First-principles data

Within ωB97X-D3(BJ), gaseous TeI4⁻ (doublet, anion of: tellurium tetraiodide) is found to have a minimum Te–I distance between central atom and ligand of 2.809 Å, a longest center-to-ligand Te–I distance of 2.820 Å, a smallest I–Te–I valence angle of 88 ° and a max. bond angle I-Te-I of 163 °.